{"compound": "MoSe2 (5L, AbA-BcB-AbA-BcB-CaC)", "system": "sites lettered from the bottom, anions in capitals", "method": "HSE06 on r²SCAN+rVV10 geometries", "remark": "not checked against measurements", "theoretical band gap [eV]": 1.5}
{"compound": "bare monoclinic HfO2(-111)", "system": "surface O atom (bonded to 3 Hf, and to W of the adsorbate; 0.8 Å below the adsorbate-free surface's top heavy atom) beside the adsorbed product of the step WF6 → WF5* + F*, coverage 0.76 per nm²", "method": "PBEsol ΔSCF on r²SCAN+rVV10 geometries", "remark": "its lab check passed, but had no case like this; the product may have lower forms", "core-level O 1s binding energy (from the vacuum level of the adsorbate-free surface, calibrated to one measured line) [eV]": 536.66, "core-level O 1s binding-energy shift (relative to the substrate's own line) [eV]": 1.01}
{"compound": "bare Ge(100), with buckled dimers (p(2×2))", "system": "reacted Si2Cl6 (split into Cl5Si2 (on Ge) and Cl (on Ge)), coverage 0.78 per nm²", "method": "r²SCAN on r²SCAN+rVV10 geometries", "remark": "other products may be lower", "shift of the vacuum level by the adsorbate (relative to the adsorbate-free surface) [eV]": 0.22}
{"compound": "In–O bond-breaking reaction of In(OH)2(H2O)-OIn(OH)2(H2O) (In2O3 cluster model) in water with NH2OH as the O-nucleophile", "system": "3 further explicit waters, etchant at 1 mol/L, a path on which the metal first binds the new group", "method": "r²SCAN-D4/SMD//B3LYP-D4", "remark": "this method missed its lab check; in ωB97M-V/SMD it lies below a neighboring minimum, so is no barrier from that side; includes the metal's uptake of water; the metal may hold too few waters; forms with a further bridge, which can be much lower, were left out", "Gibbs energy of the third transition state relative to the separated reactants (In-O breaks, 25 °C) [kJ/mol]": -44.0}